Calculated properties

Ta2WB6 in R-3m
functional: WC
remark: doubtful: the cell and its end members may not have kept one structure
energy of mixing from TaB2 and WB2 in the P6/mmm structure: 5.743 meV/atom